Crystal & Space group & Method & Result \\
\hline
monoclinic ZnTeO$_{4}$ & No. 15 & r²SCAN & field gradient Vzz (Zn) 6.02 ×10²¹ V/m²; field gradient's asymmetry (Zn) 0.89; quadrupole coupling size (Zn) 17.8 MHz; highest NQR line (Zn) 4.78 MHz; field gradient Vzz (Te) -5.03 ×10²¹ V/m²; field gradient's asymmetry (Te) 0.66 \\
tetragonal Ta$_{6}$WFe & No. 139 & r²SCAN & field gradient Vzz (W) -19.9 ×10²¹ V/m²; field gradient's asymmetry (W) 0.01 \\
monoclinic Rb$_{3}$ThPu$_{2}$S$_{6}$ & No. 12 & r²SCAN+rVV10 & field gradient Vzz (Th) 14.7 ×10²¹ V/m²; field gradient's asymmetry (Th) 0.14; quadrupole coupling size (Th) 1103 MHz; highest NQR line (Th) 330 MHz \\
YRh3As & I4mm & r²SCAN & field gradient Vzz (Y) 3.38 ×10²¹ V/m²; field gradient's asymmetry (Y) 0.00; field gradient Vzz (As) -8.74 ×10²¹ V/m²; field gradient's asymmetry (As) 0.00; quadrupole coupling size (As) 65.7 MHz; highest NQR line (As) 32.8 MHz \\
CaSiSe3 & P21/c & r²SCAN+rVV10 & field gradient Vzz (Ca) 3.70 ×10²¹ V/m²; field gradient's asymmetry (Ca) 0.33; quadrupole coupling size (Ca) 3.65 MHz; highest NQR line (Ca) 0.773 MHz; field gradient Vzz (Si) -3.50 ×10²¹ V/m²; field gradient's asymmetry (Si) 0.85 \\
orthorhombic Hf$_{8}$NiIr$_{3}$ & No. 21 & r²SCAN & field gradient Vzz (Ni) 2.78 ×10²¹ V/m²; field gradient's asymmetry (Ni) 0.20; quadrupole coupling size (Ni) 10.9 MHz; highest NQR line (Ni) 5.48 MHz \\
rhombohedral Y$_{4}$GeS$_{3}$ & No. 166 & r²SCAN & field gradient Vzz (Ge) 1.12 ×10²¹ V/m²; field gradient's asymmetry (Ge) 0.00; quadrupole coupling size (Ge) 5.29 MHz; highest NQR line (Ge) 0.881 MHz \\
tetragonal SrRhGe$_{3}$ & No. 107 & r²SCAN & field gradient Vzz (Sr) 1.23 ×10²¹ V/m²; field gradient's asymmetry (Sr) 0.00; quadrupole coupling size (Sr) 9.09 MHz; highest NQR line (Sr) 1.51 MHz; field gradient Vzz (Rh) -1.16 ×10²¹ V/m²; field gradient's asymmetry (Rh) 0.00 \\
monoclinic LiTl$_{2}$U$_{2}$S$_{6}$ & No. 12 & r²SCAN+rVV10 & field gradient Vzz (Li) -0.06 ×10²¹ V/m²; field gradient's asymmetry (Li) 0.48; quadrupole coupling size (Li) 0.054 MHz; highest NQR line (Li) 0.028 MHz; field gradient Vzz (Tl) -7.38 ×10²¹ V/m²; field gradient's asymmetry (Tl) 0.11 \\
Tl4MnPu3O12 & Im-3m & r²SCAN+U & field gradient Vzz (Tl) 2.48 ×10²¹ V/m²; field gradient's asymmetry (Tl) 0.13; field gradient Vzz (Mn) -0.094 ×10²¹ V/m²; field gradient's asymmetry (Mn) 0.00; quadrupole coupling size (Mn) 0.750 MHz; highest NQR line (Mn) 0.225 MHz \\
orthorhombic EuAuAl & No. 62 & r²SCAN & field gradient Vzz (Eu) 9.68 ×10²¹ V/m²; field gradient's asymmetry (Eu) 0.36; quadrupole coupling size (Eu) 211 MHz; highest NQR line (Eu) 61.9 MHz; field gradient Vzz (Al) -0.91 ×10²¹ V/m²; field gradient's asymmetry (Al) 0.75 \\
Nb2RuIr & P4/mmm & r²SCAN & field gradient Vzz (Nb) 1.36 ×10²¹ V/m²; field gradient's asymmetry (Nb) 0.50; quadrupole coupling size (Nb) 10.5 MHz; highest NQR line (Nb) 1.72 MHz; field gradient Vzz (Ru) 5.37 ×10²¹ V/m²; field gradient's asymmetry (Ru) 0.00 \\
tetragonal GaSnO$_{2}$F & No. 99 & r²SCAN & field gradient Vzz (Ga) 3.91 ×10²¹ V/m²; field gradient's asymmetry (Ga) 0.00; quadrupole coupling size (Ga) 16.2 MHz; highest NQR line (Ga) 8.08 MHz; field gradient Vzz (Sn) -18.7 ×10²¹ V/m²; field gradient's asymmetry (Sn) 0.00 \\
monoclinic CaCuSbTe$_{3}$ & No. 11 & r²SCAN+rVV10 & field gradient Vzz (Ca) 0.82 ×10²¹ V/m²; field gradient's asymmetry (Ca) 0.15; quadrupole coupling size (Ca) 0.806 MHz; highest NQR line (Ca) 0.172 MHz; field gradient Vzz (Cu) 2.52 ×10²¹ V/m²; field gradient's asymmetry (Cu) 0.24 \\
triclinic C$_{12}$H$_{13}$CuNO$_{3}$ & No. 2 & r²SCAN+rVV10 & field gradient Vzz (N) -8.29 ×10²¹ V/m²; field gradient's asymmetry (N) 0.28; quadrupole coupling size (N) 4.10 MHz; highest NQR line (N) 3.36 MHz; field gradient Vzz (Cu) -13.8 ×10²¹ V/m²; field gradient's asymmetry (Cu) 0.30 \\
monoclinic CsSmTiS$_{4}$ & No. 11 & r²SCAN+rVV10 & field gradient Vzz (Cs) 5.69 ×10²¹ V/m²; field gradient's asymmetry (Cs) 0.78; quadrupole coupling size (Cs) 0.472 MHz; highest NQR line (Cs) 0.095 MHz; field gradient Vzz (Ti) -3.15 ×10²¹ V/m²; field gradient's asymmetry (Ti) 0.58 \\
Zr3Rh3Zn2 & P63/mcm & r²SCAN & field gradient Vzz (Zr) 5.01 ×10²¹ V/m²; field gradient's asymmetry (Zr) 0.26; quadrupole coupling size (Zr) 21.3 MHz; highest NQR line (Zr) 6.31 MHz; field gradient Vzz (Rh) 4.22 ×10²¹ V/m²; field gradient's asymmetry (Rh) 0.31 \\
triclinic PdSeIBr & No. 2 & r²SCAN+rVV10 & field gradient Vzz (Br) 70.9 ×10²¹ V/m²; field gradient's asymmetry (Br) 0.05; quadrupole coupling size (Br) 530 MHz; highest NQR line (Br) 265 MHz \\
KAgCeCl6 & P-31c & r²SCAN+rVV10 & field gradient Vzz (Cl) -4.18 ×10²¹ V/m²; field gradient's asymmetry (Cl) 0.04; quadrupole coupling size (Cl) 8.26 MHz; highest NQR line (Cl) 4.13 MHz \\
orthorhombic TiFe$_{2}$Pt$_{3}$ & No. 47 & r²SCAN & field gradient Vzz (Ti) -0.77 ×10²¹ V/m²; field gradient's asymmetry (Ti) 0.05; quadrupole coupling size (Ti) 4.62 MHz; highest NQR line (Ti) 0.989 MHz; field gradient Vzz (Fe) 3.59 ×10²¹ V/m²; field gradient's asymmetry (Fe) 0.73 \\
monoclinic LaAuO$_{3}$ & No. 11 & r²SCAN & field gradient Vzz (La) 8.40 ×10²¹ V/m²; field gradient's asymmetry (La) 0.51; quadrupole coupling size (La) 41.8 MHz; highest NQR line (La) 8.73 MHz \\
monoclinic Rb$_{6}$UMo$_{4}$O$_{18}$ & No. 15 & r²SCAN & field gradient Vzz (U) 81.7 ×10²¹ V/m²; field gradient's asymmetry (U) 0.09 \\
trigonal SnVSbO$_{6}$ & No. 163 & r²SCAN+U & field gradient Vzz (Sn) -0.56 ×10²¹ V/m²; field gradient's asymmetry (Sn) 0.05; field gradient Vzz (V) 9.12 ×10²¹ V/m²; field gradient's asymmetry (V) 0.01; quadrupole coupling size (V) 11.5 MHz; highest NQR line (V) 2.46 MHz \\
rhombohedral Cu$_{3}$RhO$_{6}$ & No. 146 & r²SCAN & field gradient Vzz (Rh) -2.99 ×10²¹ V/m²; field gradient's asymmetry (Rh) 0.00 \\